Relaxed structures from a DFT study of interstitial Ag in Mg3CdTe4 (P-43m)

They can include metastable forms and reference structures, such as a clean host or a free molecule. Learned potentials proposed many of the starting structures, and made any amorphous part.

A periodic cell (AgCd6Mg18Te24, charge +1), relaxed in r2SCAN+rVV10 with forces of up to 0.12 eV/Å left:
49
Lattice="6.4584 -6.4584 6.4584 6.4584 -6.4584 -6.4584 6.4584 12.9167 0" pbc="T T T"
Te 8.057 -4.869 -4.885
Te 8.106 1.631 -4.839
Te 11.311 4.794 -4.825
Ag 9.702 -3.244 -3.269
Mg 9.717 6.444 -3.254
Mg 9.684 -6.487 -3.237
Mg 6.428 -3.252 -3.235
Mg 9.706 0.024 -3.237
Mg 12.944 3.2 -3.234
Te 1.686 -1.681 -1.674
Te 4.827 1.636 -1.667
Te 8.135 4.775 -1.678
Te 11.328 -4.866 -1.61
Te 14.583 -1.655 -1.631
Te 8.06 -1.606 -1.623
Te 11.31 1.612 -1.642
Te 14.572 4.795 -1.648
Te 11.302 8.057 -1.639
Cd 6.599 6.533 -0.133
Mg 9.687 -3.234 0.009
Mg 16.176 -3.244 -0.005
Cd 12.949 -0.017 -0.014
Mg 3.255 3.224 -0.024
Mg 9.723 3.211 -0.017
Mg 16.152 3.202 -0.012
Cd 12.927 6.407 -0.014
Mg 9.715 9.652 -0.013
Cd 13.021 -6.579 0.059
Cd 6.375 0.082 0.08
Te 11.274 -8.11 1.627
Te 8.095 -4.845 1.598
Te 4.822 -1.657 1.635
Te 11.296 -1.644 1.604
Te 8.12 1.635 1.63
Te 14.577 1.608 1.622
Te 11.3 4.793 1.626
Te 4.89 4.863 1.586
Te 8.131 8.073 1.642
Mg 9.688 -6.453 3.2
Mg 6.48 -3.255 3.199
Mg 12.918 -3.233 3.195
Mg 9.716 -0.016 3.201
Mg 6.505 3.229 3.231
Mg 12.941 3.199 3.198
Mg 9.714 6.419 3.22
Te 4.832 -4.822 4.793
Te 8.126 -1.664 4.782
Te 11.289 1.625 4.798
Cd 12.846 6.329 6.317

A periodic cell (AgCd6Mg18Te24, charge -1), relaxed in r2SCAN+rVV10 with forces of up to 0.13 eV/Å left:
49
Lattice="6.4584 -6.4584 6.4584 6.4584 -6.4584 -6.4584 6.4584 12.9167 0" pbc="T T T"
Te 7.926 -4.997 -5.003
Te 11.234 4.733 -4.881
Te 8.162 1.558 -4.682
Mg 9.78 6.483 -3.275
Mg 9.64 -6.252 -3.163
Mg 6.683 -3.253 -3.182
Ag 9.693 -3.228 -3.22
Mg 12.687 -3.207 -3.18
Mg 9.74 -0.209 -3.166
Mg 12.911 3.23 -3.229
Te 8.174 4.821 -1.733
Te 8.092 -8.064 -1.64
Te 4.883 -4.781 -1.646
Te 14.493 -1.674 -1.648
Te 11.281 1.604 -1.634
Te 4.757 1.714 -1.602
Te 11.445 -5.006 -1.405
Te 7.936 -1.46 -1.411
Cd 6.601 6.62 -0.213
Mg 9.693 -3.229 -0.149
Mg 9.709 -9.663 -0.015
Cd 6.461 -6.44 0.007
Mg 16.056 -3.313 -0.008
Mg 3.311 -3.147 -0.008
Cd 12.919 -0.018 0.011
Mg 9.663 3.205 -0.013
Cd 13.063 -6.651 0.197
Cd 6.313 0.181 0.199
Mg 3.236 3.231 0.193
Te 5.001 5.005 1.451
Te 8.123 -4.79 1.604
Te 11.258 -1.668 1.608
Te 14.584 1.621 1.602
Te 11.248 4.842 1.598
Te 8.133 8.187 1.58
Te 11.305 -8.21 1.757
Te 4.748 -1.563 1.778
Te 8.062 1.752 1.755
Mg 12.916 3.233 3.132
Mg 9.721 -6.425 3.209
Mg 6.473 -3.215 3.224
Mg 12.905 -3.244 3.227
Mg 9.655 -0.029 3.206
Mg 9.596 6.44 3.184
Te 11.242 1.696 4.717
Te 14.59 4.768 4.717
Te 11.207 8.1 4.728
Te 8.166 -1.716 4.852
Cd 12.779 6.3 6.255

A periodic cell (AgCd6Mg18Te24, atomic moments summing to 0.5 μB), relaxed in r2SCAN+rVV10:
49
Lattice="6.4584 -6.4584 6.4584 6.4584 -6.4584 -6.4584 6.4584 12.9167 0" pbc="T T T"
Te 8.024 -4.922 -4.932
Te 11.283 4.76 -4.852
Te 8.133 1.595 -4.781
Ag 9.704 -3.244 -3.254
Mg 9.741 6.445 -3.265
Mg 9.674 -6.422 -3.218
Mg 6.523 -3.262 -3.227
Mg 12.878 -3.226 -3.221
Mg 9.728 -0.064 -3.22
Mg 12.934 3.204 -3.242
Te 4.803 1.658 -1.652
Te 8.155 4.783 -1.702
Te 11.373 -4.92 -1.552
Te 4.86 -4.836 -1.648
Te 14.56 -1.667 -1.646
Te 8.03 -1.569 -1.557
Te 11.306 1.603 -1.642
Te 14.567 4.805 -1.648
Cd 6.59 6.542 -0.149
Mg 9.709 -9.704 -0.017
Mg 16.137 -3.28 -0.013
Mg 3.281 -3.225 -0.014
Mg 9.701 -3.243 -0.05
Cd 12.95 -0.022 -0.013
Mg 3.247 3.221 0.034
Mg 9.708 3.204 -0.017
Cd 12.93 6.431 -0.017
Cd 13.028 -6.592 0.086
Cd 6.378 0.095 0.094
Te 4.931 4.898 1.531
Te 8.112 -4.833 1.595
Te 11.293 -1.658 1.598
Te 14.587 1.608 1.611
Te 11.292 4.809 1.609
Te 8.138 8.113 1.611
Te 11.295 -8.153 1.667
Te 4.806 -1.628 1.68
Te 8.105 1.672 1.667
Mg 9.704 -6.457 3.201
Mg 6.482 -3.247 3.203
Mg 12.92 -3.244 3.205
Mg 9.702 -0.022 3.196
Mg 12.937 3.206 3.173
Mg 9.68 6.428 3.198
Te 8.147 -1.686 4.796
Te 11.28 1.645 4.762
Te 14.601 4.766 4.755
Te 11.265 8.09 4.762
Cd 12.842 6.328 6.308

A periodic cell (AgCd6Mg18Te24, charge +1), relaxed in r2SCAN+rVV10 with forces of up to 0.11 eV/Å left:
49
Lattice="6.4584 -6.4584 6.4584 6.4584 -6.4584 -6.4584 6.4584 12.9167 0" pbc="T T T"
Te 8.076 -4.81 -4.808
Te 11.289 -1.633 -4.815
Te 8.095 1.625 -4.823
Te 11.27 4.808 -4.808
Mg 9.685 -6.459 -3.165
Mg 6.401 -3.175 -3.178
Mg 12.92 -3.219 -3.223
Mg 9.7 0.009 -3.232
Mg 12.906 3.213 -3.222
Mg 9.675 6.446 -3.224
Te 4.836 1.649 -1.661
Te 11.289 -4.812 -1.631
Te 8.113 -1.642 -1.644
Te 14.551 -1.639 -1.628
Te 11.278 1.628 -1.626
Te 17.726 1.638 -1.639
Te 8.096 4.822 -1.612
Te 14.545 4.803 -1.636
Te 11.286 8.073 -1.639
Cd 12.915 -6.445 -0.001
Mg 9.702 -3.228 0.005
Mg 16.136 -3.227 0.001
Ag 3.23 -0.006 -0.01
Cd 6.528 -0.002 -0.002
Cd 12.918 -0.004 -0.006
Cd 19.302 -0.015 0.005
Mg 9.693 3.22 0.002
Mg 16.134 3.225 0.005
Mg 3.236 3.284 0.002
Cd 12.917 6.434 -0.007
Cd 6.458 6.456 0.006
Mg 9.684 9.619 0.004
Te 11.281 -8.094 1.618
Te 8.083 -4.823 1.61
Te 11.275 -1.626 1.637
Te 8.091 1.644 1.646
Te 14.558 1.622 1.635
Te 11.27 4.833 1.633
Te 8.084 8.086 1.649
Te 4.836 -1.657 1.655
Mg 9.673 -6.464 3.172
Mg 12.978 -3.165 3.172
Mg 9.691 0.009 3.229
Mg 12.844 3.155 3.164
Mg 9.673 6.448 3.234
Mg 6.517 -3.283 3.285
Te 8.093 -1.618 4.823
Te 11.272 1.627 4.843
Te 14.53 4.789 4.802

A periodic cell (AgCd6Mg18Te24, charge +1), relaxed in r2SCAN+rVV10 with forces of up to 0.12 eV/Å left:
49
Lattice="6.4584 -6.4584 6.4584 6.4584 -6.4584 -6.4584 6.4584 12.9167 0" pbc="T T T"
Te 8.108 -4.801 -4.839
Te 11.283 -1.605 -4.842
Te 8.099 1.651 -4.84
Te 11.334 4.847 -4.84
Mg 9.706 -6.426 -3.254
Mg 6.481 -3.208 -3.253
Mg 9.702 0.028 -3.243
Mg 12.959 3.248 -3.25
Mg 9.798 6.486 -3.233
Te 8.108 -8.059 -1.661
Te 8.097 -1.591 -1.66
Te 14.567 -1.604 -1.674
Te 11.288 1.684 -1.661
Te 8.115 4.84 -1.667
Te 4.866 -4.791 -1.629
Te 11.295 -4.797 -1.649
Te 1.659 -1.623 -1.648
Te 4.818 1.659 -1.637
Mg 9.783 -9.588 -0.092
Mg 9.625 -3.256 -0.077
Cd 12.931 0.039 -0.087
Cd 6.496 -6.433 -0.008
Cd 12.916 -6.437 -0.017
Mg 3.263 -3.196 -0.015
Cd 6.457 0.021 -0.02
Mg 9.725 3.224 0.027
Mg 3.227 3.253 -0.01
Cd 6.469 6.498 0.045
Mg 16.084 -3.115 0.066
Te 11.302 -8.061 1.632
Te 8.111 -4.802 1.636
Te 4.839 -1.601 1.62
Te 11.255 -1.618 1.596
Te 8.081 1.671 1.613
Te 14.631 1.676 1.587
Te 11.302 4.851 1.607
Te 8.132 8.117 1.615
Mg 9.701 -6.439 3.224
Mg 12.899 -3.265 3.205
Mg 6.469 -3.198 3.2
Mg 9.619 0.038 3.231
Ag 12.87 0.119 3.196
Mg 6.449 3.26 3.211
Mg 12.949 3.294 3.196
Mg 9.723 6.487 3.209
Te 4.858 -4.811 4.801
Te 8.091 -1.616 4.819
Te 11.245 1.716 4.841
Cd 6.501 -6.43 6.43

A periodic cell (AgCd6Mg18Te24, charge -1), relaxed in r2SCAN+rVV10:
49
Lattice="6.4584 -6.4584 6.4584 6.4584 -6.4584 -6.4584 6.4584 12.9167 0" pbc="T T T"
Te 7.996 -4.618 -4.814
Te 11.2 -1.6 -4.843
Te 11.085 4.917 -4.8
Mg 9.527 -6.524 -3.304
Mg 12.822 -3.207 -3.252
Mg 9.675 0.111 -3.272
Mg 13.019 3.408 -3.31
Mg 6.393 -3.111 -3.17
Mg 9.596 6.55 -3.171
Te 11.172 -4.829 -1.71
Te 14.435 -1.616 -1.65
Te 8.101 -1.517 -1.662
Te 4.775 1.701 -1.665
Te 11.296 1.766 -1.73
Te 4.764 -4.735 -1.604
Te 8.003 4.861 -1.648
Te 8.023 -7.999 -1.454
Mg 9.66 -3.166 -0.063
Cd 12.84 0.094 -0.052
Mg 9.676 3.304 -0.066
Mg 9.663 -9.655 0.023
Cd 12.842 -6.391 -0.039
Mg 16.067 -3.155 -0.022
Mg 3.133 -3.118 -0.007
Cd 6.473 0.113 -0.031
Mg 3.159 3.297 -0.049
Cd 6.36 6.487 -0.025
Cd 6.38 -6.328 0.094
Ag 12.297 -12.297 0.362
Cd 1.298 -1.27 1.242
Te 11.262 -8.031 1.623
Te 14.477 -4.76 1.601
Te 8.091 -4.696 1.636
Te 11.222 -1.553 1.593
Te 4.884 -1.544 1.575
Te 14.493 1.66 1.618
Te 8.082 1.752 1.608
Te 11.203 4.869 1.63
Te 8.044 8.039 1.588
Mg 9.641 -6.417 3.186
Mg 12.845 -3.158 3.185
Mg 6.428 -3.136 3.213
Mg 9.643 0.092 3.199
Mg 12.897 3.298 3.186
Mg 9.587 6.452 3.222
Te 7.995 -7.975 4.716
Te 11.122 8.224 4.674
Te 8.059 -1.535 4.792
Te 11.229 1.718 4.802

A periodic cell (AgCd6Mg18Te24, charge +1), relaxed in r2SCAN+rVV10 with forces of up to 0.13 eV/Å left:
49
Lattice="6.4584 -6.4584 6.4584 6.4584 -6.4584 -6.4584 6.4584 12.9167 0" pbc="T T T"
Te 8.065 -4.833 -4.819
Te 11.23 -1.628 -4.818
Te 11.206 4.84 -4.811
Mg 9.662 -6.463 -3.231
Mg 6.435 -3.229 -3.235
Mg 12.852 -3.241 -3.236
Mg 9.63 -0.001 -3.229
Mg 12.868 3.233 -3.181
Mg 9.583 6.519 -3.178
Te 11.233 -4.825 -1.632
Te 8.061 -1.645 -1.638
Te 14.482 -1.637 -1.643
Te 4.783 1.634 -1.617
Te 11.226 1.63 -1.642
Te 17.686 1.651 -1.642
Te 8.05 4.811 -1.64
Te 14.518 4.824 -1.645
Te 11.257 8.091 -1.647
Cd 12.874 -12.855 -0.006
Cd 12.859 -6.457 -0.003
Mg 3.252 -3.223 -0.003
Mg 9.644 -3.236 -0.001
Mg 16.024 -3.236 0.001
Cd 6.429 -0.014 -0.016
Cd 12.852 0.001 -0.007
Mg 3.19 3.227 0.006
Mg 9.642 3.215 -0.002
Mg 16.097 3.244 0.001
Cd 6.403 6.407 -0.012
Cd 12.89 6.456 -0.015
Ag 6.404 9.668 -0.013
Te 11.245 -8.108 1.635
Te 8.042 -4.826 1.63
Te 14.488 -4.836 1.643
Te 4.797 -1.63 1.638
Te 11.245 -1.645 1.631
Te 8.035 1.643 1.627
Te 14.499 1.633 1.614
Te 11.228 4.836 1.607
Te 8.073 8.089 1.645
Mg 9.71 -6.401 3.169
Mg 6.425 -3.226 3.226
Mg 12.861 -3.238 3.231
Mg 9.564 -0.074 3.161
Mg 12.857 3.231 3.165
Mg 9.688 6.402 3.283
Te 8.041 -1.645 4.845
Te 11.191 1.619 4.79
Te 14.526 4.828 4.794

A periodic cell (AgCd6Mg18Te24, charge +1), relaxed in r2SCAN+rVV10 with forces of up to 0.16 eV/Å left:
49
Lattice="6.4584 -6.4584 6.4584 6.4584 -6.4584 -6.4584 6.4584 12.9167 0" pbc="T T T"
Te 8.13 -4.761 -4.887
Te 8.132 1.626 -4.837
Te 11.325 4.801 -4.84
Mg 9.76 -6.414 -3.271
Ag 6.615 -6.484 -3.195
Mg 6.487 -3.131 -3.24
Mg 9.73 0.001 -3.25
Mg 12.98 3.147 -3.234
Mg 6.503 3.224 -3.249
Mg 9.665 6.447 -3.242
Te 11.319 -4.802 -1.653
Te 1.7 -1.651 -1.676
Te 14.613 -1.638 -1.652
Te 8.213 -8.157 -1.628
Te 4.85 -4.805 -1.649
Te 8.144 -1.618 -1.64
Te 4.875 1.632 -1.648
Te 11.325 1.617 -1.645
Te 8.139 4.799 -1.643
Mg 16.152 -3.294 -0.057
Mg 3.348 3.314 -0.083
Cd 6.53 -6.482 0.033
Cd 12.963 -6.438 -0.045
Mg 3.242 -3.184 0.039
Mg 9.742 -3.206 -0.013
Cd 6.519 0.018 -0.01
Cd 12.956 -0.032 -0.031
Mg 9.733 3.208 -0.017
Cd 6.508 6.432 -0.02
Mg 9.822 -9.77 0.075
Te 11.317 -8.043 1.612
Te 8.132 -4.799 1.607
Te 4.872 -1.61 1.611
Te 11.334 -1.636 1.627
Te 8.147 1.635 1.628
Te 14.578 1.619 1.607
Te 4.88 4.828 1.638
Te 11.333 4.805 1.607
Te 8.152 8.066 1.603
Mg 9.72 -6.419 3.212
Mg 6.499 -3.207 3.203
Mg 9.744 0.006 3.205
Mg 6.517 3.224 3.215
Mg 12.956 3.215 3.211
Mg 9.74 6.435 3.2
Te 4.868 -4.826 4.783
Te 8.132 -1.619 4.794
Te 11.347 1.62 4.814
Cd 6.504 -6.481 6.354

A periodic cell (AgCd6Mg18Te24, atomic moments summing to 0.5 μB), relaxed in r2SCAN+rVV10 with forces of up to 0.19 eV/Å left:
49
Lattice="6.4584 -6.4584 6.4584 6.4584 -6.4584 -6.4584 6.4584 12.9167 0" pbc="T T T"
Te 8.051 -4.764 -4.839
Te 11.23 -1.601 -4.839
Te 8.055 1.715 -4.759
Te 11.229 4.855 -4.815
Mg 9.647 -6.4 -3.245
Mg 6.419 -3.193 -3.22
Mg 12.87 -3.186 -3.237
Mg 9.652 0.03 -3.226
Mg 12.88 3.26 -3.246
Mg 9.618 6.486 -3.24
Mg 6.376 3.242 -3.149
Te 8.081 -8.075 -1.674
Te 14.544 -1.616 -1.667
Te 11.231 1.688 -1.653
Te 11.21 8.136 -1.664
Te 11.263 -11.246 -1.603
Te 11.215 -4.754 -1.647
Te 8.092 -1.635 -1.631
Te 8.045 4.857 -1.615
Te 4.913 1.535 -1.451
Cd 12.956 0.101 -0.085
Cd 12.806 6.409 -0.101
Mg 9.669 -9.622 0.007
Mg 9.656 -3.203 0.036
Mg 16.102 -3.201 0.006
Cd 19.326 0.027 0.032
Mg 3.181 3.277 -0.037
Mg 9.64 3.253 0.005
Cd 6.443 6.492 0.03
Mg 9.646 9.717 0.001
Cd 12.761 -6.297 0.142
Cd 6.568 -0.125 0.19
Te 7.997 -4.866 1.579
Te 11.318 -1.555 1.595
Te 14.527 1.706 1.63
Te 11.235 4.836 1.638
Te 11.204 -8.037 1.709
Te 4.771 -1.666 1.703
Te 8.114 1.669 1.709
Te 8.072 8.121 1.65
Mg 12.888 3.274 3.239
Mg 9.684 6.5 3.234
Mg 9.652 -6.374 3.308
Mg 6.46 -3.217 3.272
Mg 9.699 0.019 3.277
Ag 9.659 -3.238 3.409
Te 8.048 -8.045 4.851
Te 7.954 -1.475 4.93
Te 11.275 1.671 4.857

A periodic cell (AgCd6Mg18Te24, charge -1), relaxed in r2SCAN+rVV10 with forces of up to 0.10 eV/Å left:
49
Lattice="6.4584 -6.4584 6.4584 6.4584 -6.4584 -6.4584 6.4584 12.9167 0" pbc="T T T"
Cd 7.805 -7.793 -5.051
Te 7.928 -4.681 -4.887
Te 11.146 4.946 -4.875
Te 11.214 -1.601 -4.839
Mg 9.558 -6.425 -3.28
Mg 9.672 0.092 -3.264
Mg 12.932 3.351 -3.278
Mg 12.842 -3.187 -3.24
Mg 6.391 -3.143 -3.208
Mg 9.641 6.539 -3.214
Te 11.082 -11.066 -1.754
Te 11.195 -4.789 -1.67
Te 8.089 -1.545 -1.679
Te 4.768 1.717 -1.654
Te 11.267 1.733 -1.678
Te 8.038 4.855 -1.678
Te 4.728 -4.703 -1.601
Te 14.466 -1.608 -1.634
Te 7.99 -7.968 -1.484
Ag 19.067 0.267 -0.187
Cd 6.487 0.12 -0.057
Cd 6.378 6.454 -0.052
Cd 12.843 -6.403 -0.025
Mg 9.648 -3.151 -0.035
Mg 16.086 -3.17 0.001
Mg 3.117 -3.093 0.038
Cd 12.867 0.08 -0.026
Mg 3.146 3.278 -0.001
Mg 9.665 3.315 -0.037
Mg 9.607 -9.59 0.055
Cd 6.354 -6.31 0.084
Te 14.483 -4.773 1.612
Te 8.053 -4.677 1.643
Te 11.227 -1.555 1.611
Te 4.887 -1.489 1.582
Te 8.079 1.747 1.618
Te 14.486 1.679 1.647
Te 11.186 4.901 1.645
Te 8.007 8.029 1.588
Te 11.236 -8.002 1.655
Mg 9.608 -6.374 3.206
Mg 12.852 -3.171 3.19
Mg 6.399 -3.105 3.224
Mg 9.637 0.081 3.211
Mg 12.863 3.315 3.2
Mg 9.59 6.508 3.244
Te 7.95 -7.937 4.748
Te 8.063 -1.545 4.817
Te 11.229 1.704 4.807

A periodic cell (AgCd12Mg36Te48, charge +1), relaxed in r2SCAN+rVV10:
97
Lattice="6.4584 12.9167 6.4584 6.4584 6.4584 -12.9167 -6.4584 12.9167 -6.4584" pbc="T T T"
Te 1.561 20.968 -17.798
Mg 3.194 19.342 -16.143
Te 4.803 14.566 -14.556
Te 1.602 17.754 -14.538
Te 4.853 20.983 -14.515
Te 4.823 27.485 -14.549
Cd -0.003 12.931 -12.925
Cd 6.427 12.932 -12.917
Mg 3.207 16.146 -12.926
Cd -0.035 19.388 -12.908
Mg 3.216 22.617 -12.874
Cd 6.46 25.859 -12.905
Te 4.8 11.295 -11.284
Te 1.626 14.561 -11.281
Te 8.079 14.562 -11.292
Te -1.656 17.744 -11.284
Te 4.808 17.734 -11.285
Te 1.618 21.014 -11.281
Te 4.823 24.214 -11.287
Te 8.093 27.483 -11.27
Mg -0.007 9.713 -9.677
Mg 6.39 9.685 -9.693
Mg 3.193 12.912 -9.682
Mg -0.019 16.15 -9.706
Mg 6.46 16.157 -9.687
Mg 3.237 19.394 -9.697
Mg 6.449 22.62 -9.683
Mg 3.23 25.834 -9.679
Mg 9.683 25.835 -9.688
Mg 6.45 29.062 -9.684
Te 4.793 8.105 -8.082
Te 1.601 11.314 -8.07
Te 8.041 11.331 -8.065
Te -1.65 14.565 -8.097
Te 4.799 14.569 -8.116
Te 1.647 17.727 -8.122
Te 8.083 17.756 -8.096
Te 4.819 21.02 -8.099
Te 11.253 21.04 -8.117
Te 1.628 24.207 -8.094
Te 8.086 24.208 -8.097
Te 4.813 27.477 -8.097
Cd 0.12 19.501 -6.588
Cd -0.005 6.471 -6.46
Mg -3.23 9.682 -6.452
Mg 3.189 9.707 -6.463
Mg -3.248 16.165 -6.503
Mg 9.67 16.157 -6.47
Cd 6.457 19.399 -6.457
Mg 3.243 22.629 -6.467
Mg 9.662 22.614 -6.453
Cd -0.031 12.954 -6.435
Cd 6.354 13.027 -6.368
Mg 3.235 16.164 -6.449
Te -1.588 17.806 -4.882
Te 1.623 8.105 -4.819
Te -1.652 11.298 -4.82
Te 4.801 11.282 -4.822
Te 1.635 14.571 -4.821
Te 8.103 14.566 -4.812
Te 11.257 17.738 -4.81
Te 4.831 17.752 -4.828
Te 1.657 21.029 -4.814
Te 8.078 21.028 -4.815
Te 4.827 24.214 -4.828
Ag -3.237 16.149 -3.271
Mg 3.207 6.456 -3.242
Mg -0.023 9.687 -3.235
Mg 6.459 9.709 -3.233
Mg 3.228 12.937 -3.225
Mg 0.041 16.176 -3.224
Mg 6.454 16.163 -3.223
Mg 3.247 19.379 -3.225
Mg 9.66 19.391 -3.226
Mg -0.014 22.608 -3.25
Mg 3.228 25.847 -3.25
Te 4.797 8.113 -1.661
Te 1.638 11.275 -1.659
Te 1.651 24.183 -1.66
Te 1.606 4.844 -1.634
Te 4.823 14.562 -1.641
Te 8.085 17.75 -1.632
Te 1.636 17.767 -1.623
Te 4.821 21.026 -1.636
Mg 3.225 9.697 0.003
Cd 6.457 12.93 -0.006
Mg 3.242 16.163 -0.008
Mg 9.675 16.151 -0.007
Cd 0.095 12.833 0.087
Te 4.819 11.292 1.624
Te 1.639 14.582 1.636
Te 8.087 14.559 1.629
Te 4.821 17.753 1.631
Mg 3.23 6.514 3.221
Mg 3.217 12.915 3.216
Mg 6.457 16.156 3.212
Cd 6.333 12.803 6.323

A periodic cell (AgCd12Mg36Te48, charge -1), relaxed in r2SCAN+rVV10:
97
Lattice="6.4584 12.9167 6.4584 6.4584 6.4584 -12.9167 -6.4584 12.9167 -6.4584" pbc="T T T"
Mg 3.22 19.369 -16.133
Te 1.618 17.747 -14.558
Te 4.821 14.556 -14.544
Te 4.817 27.471 -14.548
Mg 3.203 9.711 -12.906
Mg 3.218 16.166 -12.925
Cd -0.012 19.363 -12.91
Mg 3.228 22.597 -12.912
Cd 6.461 25.85 -12.896
Ag -0.551 13.461 -12.556
Cd 1.349 11.564 -11.663
Te 4.956 11.265 -11.303
Te -1.64 17.736 -11.271
Te 4.825 17.749 -11.287
Te 1.634 20.997 -11.277
Te 4.816 24.192 -11.294
Te 1.614 14.694 -11.244
Mg 0.155 9.786 -9.752
Mg 3.124 12.768 -9.752
Mg 6.489 9.67 -9.668
Mg 9.675 12.919 -9.673
Mg 6.418 16.109 -9.692
Mg 3.237 19.375 -9.675
Mg 9.678 19.379 -9.681
Mg 0.01 22.595 -9.673
Mg 6.47 22.616 -9.685
Mg 3.202 25.831 -9.718
Mg 6.473 29.056 -9.713
Mg -3.273 12.93 -9.619
Mg -0.007 16.195 -9.62
Te 4.748 14.495 -8.16
Te 8.074 24.228 -8.178
Te 4.73 27.551 -8.214
Te 4.813 8.088 -8.087
Te 8.094 11.284 -8.07
Te 8.072 17.711 -8.13
Te 4.829 21.012 -8.083
Te 11.269 21.02 -8.101
Te 1.625 24.206 -8.098
Te -1.629 14.556 -8.049
Te 1.645 17.777 -8.042
Te 1.636 11.282 -7.889
Cd -0.01 6.497 -6.487
Mg -3.188 9.676 -6.489
Cd 6.41 12.938 -6.496
Mg 3.239 16.114 -6.47
Mg 9.668 16.15 -6.465
Cd 6.447 19.326 -6.465
Cd 12.885 19.397 -6.453
Mg 3.212 22.612 -6.462
Mg 3.233 29.049 -6.463
Mg 3.256 9.657 -6.381
Cd -0.015 12.949 -6.358
Mg -3.238 16.151 -6.435
Cd 0.002 19.392 -6.413
Te 8.059 14.549 -4.856
Te 1.634 8.07 -4.786
Te -1.654 11.27 -4.79
Te 4.852 11.287 -4.795
Te -4.815 14.537 -4.815
Te 1.65 14.586 -4.769
Te -1.642 17.745 -4.8
Te 4.807 17.711 -4.819
Te 11.289 17.722 -4.841
Te 8.126 20.868 -4.836
Te 1.64 21.018 -4.795
Te 4.68 24.216 -4.779
Mg 3.239 6.445 -3.217
Mg 0.002 9.683 -3.218
Mg 3.246 12.919 -3.212
Mg 6.471 16.149 -3.222
Mg 0.011 16.179 -3.194
Mg 9.702 19.307 -3.205
Mg 3.272 19.398 -3.217
Mg 0.005 22.615 -3.21
Te 4.891 21.072 -1.701
Te 1.648 4.81 -1.642
Te 4.828 8.09 -1.62
Te 1.643 11.28 -1.633
Te -1.633 14.553 -1.637
Te 4.834 14.558 -1.618
Te 8.075 17.734 -1.602
Te 1.655 17.775 -1.617
Te 1.61 24.197 -1.585
Cd 0.048 6.482 -0.016
Mg 3.248 9.706 0.011
Cd 0.01 12.919 0.004
Cd 6.48 12.932 0.019
Mg 3.238 16.161 0.015
Te 1.658 8.116 1.639
Te 4.838 11.295 1.646
Te 1.638 14.552 1.626
Te 4.842 17.765 1.617
Te 1.672 21.022 1.617
Te 8.098 14.566 1.66
Mg 6.44 16.156 3.225
Mg 3.23 19.364 3.226

A periodic cell (AgCd12Mg36Te48, atomic moments summing to 0.5 μB), relaxed in r2SCAN+rVV10:
97
Lattice="6.4584 12.9167 6.4584 6.4584 6.4584 -12.9167 -6.4584 12.9167 -6.4584" pbc="T T T"
Te 1.546 20.918 -17.815
Mg 3.248 12.914 -16.119
Mg 0.01 16.153 -16.13
Mg 3.213 19.392 -16.125
Te 4.838 14.541 -14.521
Te 1.637 17.747 -14.528
Te 4.898 20.933 -14.467
Te 4.824 27.458 -14.544
Mg 3.228 9.69 -12.891
Cd 0.011 12.928 -12.912
Cd 6.474 12.901 -12.873
Mg -3.224 16.146 -12.912
Mg 3.238 16.135 -12.906
Cd -0.004 19.381 -12.899
Mg 3.232 22.616 -12.935
Cd 6.473 25.851 -12.889
Cd 6.561 19.262 -12.808
Te 1.643 14.547 -11.27
Te -1.637 17.738 -11.271
Te 1.648 21.025 -11.289
Te 4.825 24.201 -11.285
Te 8.11 27.475 -11.25
Te 4.827 11.275 -11.249
Te 8.116 14.536 -11.247
Te 4.827 17.701 -11.245
Mg 3.234 6.47 -9.672
Mg -0.002 9.705 -9.661
Mg 6.484 9.684 -9.669
Mg -3.222 12.926 -9.682
Mg 3.216 12.909 -9.658
Mg 0.001 16.142 -9.688
Mg 6.466 16.121 -9.652
Mg 3.258 19.391 -9.707
Mg 9.686 19.366 -9.685
Mg 6.462 22.616 -9.68
Mg 3.239 25.837 -9.683
Te 4.829 8.107 -8.077
Te 1.614 11.301 -8.057
Te -1.643 14.567 -8.073
Te 4.773 14.585 -8.078
Te 1.677 17.735 -8.146
Te 8.094 17.743 -8.078
Te 4.833 21.018 -8.091
Te 11.257 21.029 -8.108
Te 1.643 24.208 -8.091
Te 8.1 24.199 -8.08
Te 4.829 27.472 -8.089
Te 8.003 11.37 -7.991
Cd 0.123 19.484 -6.59
Mg 9.672 16.128 -6.453
Mg 3.259 22.634 -6.458
Cd 0.002 6.471 -6.446
Mg -3.223 9.695 -6.432
Mg 3.213 9.697 -6.447
Cd -0.017 12.947 -6.413
Mg -3.228 16.154 -6.419
Mg 3.211 16.18 -6.434
Cd 6.463 19.39 -6.445
Cd 6.338 13.026 -6.332
Te -1.532 17.841 -4.92
Te 1.63 8.097 -4.808
Te -1.641 11.295 -4.789
Te 4.77 11.285 -4.78
Te 1.621 14.585 -4.79
Te 8.095 14.585 -4.772
Te 11.251 17.711 -4.802
Te 4.83 17.756 -4.808
Te 1.683 21.04 -4.826
Te 8.089 21.02 -4.798
Te 4.84 24.217 -4.812
Mg 0.007 3.232 -3.225
Mg 3.224 6.454 -3.225
Mg -0.007 9.68 -3.206
Mg 6.471 9.718 -3.249
Mg 3.206 12.935 -3.196
Ag -3.229 16.161 -3.244
Mg -0.034 16.176 -3.21
Mg 6.46 16.176 -3.197
Mg -3.21 19.329 -3.211
Mg 3.233 19.385 -3.216
Mg 0 22.577 -3.246
Te 4.825 8.127 -1.685
Te 1.654 24.161 -1.666
Te 1.639 4.818 -1.613
Te 1.666 11.245 -1.628
Te 4.824 14.563 -1.623
Te 1.626 17.753 -1.626
Te 8.103 17.757 -1.613
Te 4.82 21.021 -1.618
Mg 3.251 9.66 0.014
Cd 6.461 12.919 0.002
Mg 3.233 16.161 0.005
Te 4.83 11.278 1.639
Te 8.097 14.553 1.641
Te 4.83 17.745 1.644
Te 1.659 14.573 1.659
Cd 6.355 12.795 6.35
